Calculated properties

r2SCAN+rVV10 gives PbLa2Se4 in I-42d, tetragonal an incompressibility of 64 GPa.
r2SCAN+U+rVV10 gives MnMoCl6 in R-3, rhombohedral a mean atomic volume of 22.6 Å³/atom.
r2SCAN+U+rVV10 predicts that LiMnPO4·3H2O in P31c, trigonal (remark: the magnetic order is undecided) has a maximum local magnetic moment of 4.28 μ_B, a volume magnetization μ0M of 0.00 T and an E(lowest non-FM order) − E(FM) of 0.0 meV per magnetic atom.
r2SCAN meta-GGA predicts that Na2Zn6O7 in C2/m, monoclinic has a mean atomic volume of 12.2 Å³/atom.
r2SCAN+rVV10 gives Rb2CuInCl6 in P-3m1, trigonal a net spin moment of 0.00 Bohr magnetons per atom.
GGA-PBEsol predicts that Pb2HgF6 in P21/c, monoclinic has a net spin moment of 0.00 Bohr magnetons per atom.
r2SCAN+U predicts that Rb2Ni2F7 in P4/mmm, tetragonal has a density of 4.42 g/cm³, a signed distance to the hull of all other phases (positive above) of 81 meV atom⁻¹ and a density of states at the Fermi level of 0.17 per eV per atom.
r2SCAN meta-GGA gives Cs2TlPCl6 in Fm-3m, cubic a formation energy of -1.43 eV atom⁻¹.